crystal & space group & functional & remark & result & experiment \\
\hline
C8H12CaN2O8 & P21/c & DFT-HSE06 & - & calculated least direct gap 6.07 eV; calculated band gap with spin-orbit coupling 5.81 eV & - \\
AgMgIrF$_6$ & P$\bar{3}$1c, #163 & r²SCAN shifted to the HSE06 gap with spin–orbit coupling & - & refractive index at 589 nm (across c) 1.62; refractive index at 589 nm (along c) 1.60 & - \\
Mn$_3$Rh$_4$Al & Pmmm, #47 & DFT-r2SCAN & - & shear modulus 97.5 GPa; Young's modulus 249 GPa; Poisson ratio 0.28; density 9.09 g/cm³; hydrostatic bulk modulus 185 GPa; universal anisotropy index 0.19 & - \\
TaO2 & P21/c & DFT-r2SCAN & - & shear modulus 95.5 GPa; Young's modulus 254 GPa; Poisson ratio 0.33; density 10.1 g/cm³; hydrostatic bulk modulus 251 GPa; universal anisotropy index 0.33 & TaO2 (phase not stated): density = 10 g/cm³ (tetragonal) \\
SrCaPdPt & Amm2, #38 & DFT-r2SCAN & - & shear modulus 24.8 GPa; Young's modulus 64.4 GPa; Poisson ratio 0.30; density 7.18 g/cm³; hydrostatic bulk modulus 52.6 GPa; universal anisotropy index 0.27 & - \\
Zr$_2$CuZn$_{16}$ & R3m, #160 & DFT-r2SCAN & - & volume 14.5 Å³/atom & - \\
Zr3CuGa3 & C2/m & DFT-r2SCAN & - & magnetisation 0.044 T; spin polarisation at Fermi level -8 % & - \\
Mg$_5$RhIr$_2$ & Pbam, #55 & DFT-r2SCAN & - & width of hyperbolic range 0.00 eV; mean interband ε2 from 800 to 2500 nm 51 & - \\
NaAc$_3$Mn$_2$O$_9$ & P$\bar{3}$m1, #164 & r²SCAN+U & - & energy above hull 0.0 meV/atom; density 8.55 g/cm³; formation energy with spin-orbit coupling -2.939 eV/atom & - \\
Zr$_4$VNi$_4$P$_4$ & I4/m, #87 & DFT-r2SCAN & - & mean Bader charge (Zr) 1.48 e; mean Bader charge (V) 0.41 e; mean Bader charge (Ni) -0.14 e; mean Bader charge (P) -1.45 e & - \\
SrLa & P4/nmm, #129 & DFT-r2SCAN & - & volume 46.8 Å³/atom & - \\
C$_{14}$H$_{17}$N$_3$O$_4$S & P$\bar{1}$, #2 & r²SCAN with spin–orbit coupling & - & valence spin splitting 0.00 meV; valence spin splitting coefficient α 0.00 eV Å; conduction spin splitting 0.00 meV; conduction spin splitting coefficient α 0.00 eV Å & - \\
Li$_2$PbThS$_4$ & P2/m, #10 & DFT-r2SCAN & - & electron mass (at 2° from [101]) 0.73 m_e; electron mass (along b) 0.85 m_e; electron mass (at 3° from [10−1]) 6.5 m_e & - \\
YPd4Si & Cmmm & DFT-r2SCAN & metallic, and in good metals electrons carry most of the heat & bulk over shear modulus 3.53; longitudinal sound speed 4.91 km/s; transverse sound speed 2.23 km/s; mean sound speed 2.51 km/s; Debye temperature 291 K; minimum lattice thermal conductivity 0.79 W/(m K) & - \\
Ti$_3$ZnC & C2/m, #12 & DFT-r2SCAN & - & formation energy -0.53 eV/atom & - \\
Pd$_3$Pt$_4$In & I4/mmm, #139 & DFT-r2SCAN & - & nearest neighbours (Pd–Pt) 2.78 Å; nearest neighbours (Pd–In) 2.79 Å & - \\
C$_{20}$H$_{18}$CoN$_6$O$_{10}$ & P$\bar{1}$, #2 & DFT-HSE06 & - & calculated band gap 3.50 eV & - \\
Tl2PuI2Br4 & C2/m & r²SCAN+U & - & energy above hull 67 meV/atom; density 5.85 g/cm³ & - \\
Hf$_6$SnBi & Pm$\bar{3}$, #200 & DFT-r2SCAN & - & field gradient Vzz (Hf) -9.66 ×10²¹ V/m²; field gradient's asymmetry (Hf) 0.85; quadrupole coupling size (Hf) 788 MHz; highest NQR line (Hf) 156 MHz; field gradient Vzz (Sn) 0.00 ×10²¹ V/m²; field gradient Vzz (Bi) 0.00 ×10²¹ V/m² & - \\
WSi & P4/nmm, #129 & DFT-r2SCAN & metallic, and in good metals electrons carry most of the heat & electronic thermal conductivity by Wiedemann Franz at 300 K 48 W/(m K); bulk over shear modulus 1.41; longitudinal sound speed 6.30 km/s; transverse sound speed 3.80 km/s; mean sound speed 4.20 km/s; Debye temperature 520 K; minimum lattice thermal conductivity 1.3 W/(m K) & - \\
FeRh6Al5 & Cmmm & DFT-r2SCAN & - & bulk modulus 215 GPa & - \\
Cs$_2$PbCl$_3$F & Immm, #71 & r²SCAN+rVV10 & - & electron density of states mass 1.1 m_e; effective density of conduction states at 300 K 2.9e+19 per cm³; distance to the next conduction band 0.09 eV; hole mass 0.45 m_e; hole density of states mass 1.2 m_e; effective density of valence states at 300 K 3.5e+19 per cm³ & - \\
LaAuSbS & R$\bar{3}$m, #166 & r²SCAN+rVV10 & - & colour CIELAB (L*) 68; colour CIELAB (a*) -2; colour CIELAB (b*) -3; colour CIELAB (C*) 3 & - \\
Sr2YIrO6 & Fm-3m & DFT-r2SCAN & - & interband ε2 (3 eV) 2.6; interband ε2 (5 eV) 0.42 & - \\
CeCuOSe & P4/nmm, #129 & DFT-r2SCAN & - & nearest neighbours (Ce–O) 2.35 Å; nearest neighbours (Cu–Se) 2.50 Å & - \\
SnAs2 & Pbam & r²SCAN+rVV10 & - & energy above hull 18 meV/atom; cohesive energy 3.25 eV/atom; density 5.48 g/cm³; formation energy with spin-orbit coupling -0.052 eV/atom & - \\
Sr$_2$RhPdN & P4/mmm, #123 & DFT-r2SCAN & - & mean Bader basin volume (Sr) 18.6 Å³; mean Bader basin volume (Rh) 24.6 Å³; mean Bader basin volume (Pd) 33.4 Å³; mean Bader basin volume (N) 12.8 Å³ & - \\
NdGaGe$_2$O$_7$ & P2$_1$/c, #14 & r²SCAN shifted to the HSE06 gap & - & refractive index at 589 nm (at 42° from a) 1.83; refractive index at 589 nm (at 14° from c) 1.85; refractive index at 589 nm (along b) 1.89 & - \\
La$_4$PS$_3$ & I4/mmm, #139 & r²SCAN+rVV10 & - & shear modulus 46.7 GPa; Young's modulus 119 GPa; Poisson ratio 0.27; density 5.49 g/cm³; hydrostatic bulk modulus 85.3 GPa; universal anisotropy index 1.7 & - \\
Mn$_3$Cr$_2$Sn(PO$_4$)$_6$ & P1, #1 & r²SCAN+U & - & distance to the next valence band of its spin 0.05 eV & - \\
C$_{12}$H$_{16}$N$_2$O$_4$S$_2$ & P2$_1$, #4 & r²SCAN+rVV10 & - & formation energy -0.29 eV/atom & - \\
Ba$_3$Pt$_8$Cu & R3m, #160 & DFT-r2SCAN & - & resistivity times mean free path along worst axis 17.6 ×10⁻¹⁶ Ω m² & - \\